Calculated properties

Compound; Case; Method; Remark; Result
W (110), bare; "Mo(CO)6 adsorbed on a full inhibitor layer of acetic acid (bound by AcOH → C2H3O2* + ½ H2; 7.4 per nm²), 1.48 nm² cell"; transition-state theory on optB88-vdW//r2SCAN+rVV10; "not checked against measurements; with estimated vibrations"; "150 °C rate constant for desorption as the intact molecule, as log10(k/s⁻¹) 12.1; 250 °C rate constant for desorption as the intact molecule, as log10(k/s⁻¹) 12.9"
gaseous SiF(OEt); name: ethoxofluorosilicon; binary-encounter-Bethe (BEB) theory on Hartree-Fock orbitals with an ωB97M-V threshold; not checked against measurements; "100 eV total electron ionisation (EI) cross-section 9.98 Å²; 200 eV total electron ionisation (EI) cross-section 8.26 Å²; 500 eV total electron ionisation (EI) cross-section 5.01 Å²; 1000 eV total electron ionisation (EI) cross-section 3.08 Å²"
amorphous Si3N4 with surface densities of 4.3 NH2 and 4.3 NH per nm²; "reaction N-H* + Ru(EtCp)2 → N-Ru(EtCp)* + EtCpH (Ru(EtCp)2 = bis(ethylcyclopentadienyl)ruthenium) at a full inhibitor layer of dichlorodimethylsilane (bound by SiMe2Cl2 + H* → SiC2H6Cl* + HCl; 2.6 per nm²), less one molecule per cell,, 1.16 nm² cell, gas at 10 Pa"; transition-state theory on HSE06-D3(BJ)//r2SCAN+rVV10; "not checked against measurements; its edge-sharing tetrahedra may be unusually reactive; one patch of a glass that a learned potential made; the slab has a lower form; with estimated vibrations"; "Arrhenius activation energy of the reaction from the adsorbed state at 250 °C 2.89 eV; log10 of the rate constant from the adsorbed state in s⁻¹ at 250 °C -14.9; common logarithm of the rate coefficient for the reverse process (per second) at 250 °C 4.3; Ea for desorption of the gaseous product (Arrhenius, 250 °C) 0.81 eV; lg(k_des/s⁻¹) for gaseous product desorption, T = 250 °C 10.5; log10 of the reactive sticking coefficient at 250 °C -24.5"
amorphous InGaZnO4 (cooled at 270 K/ps); In atom (bonded to 6 O at 2.12 to 2.35 Å), defect-free, quenched sample 3; HSE06 on r2SCAN geometries; "such values missed their lab check, which had only other elements; a learned potential made the glass; the sign means little, as η is near 1"; quadrupole coupling constant C_Q of ¹¹⁵In 165 MHz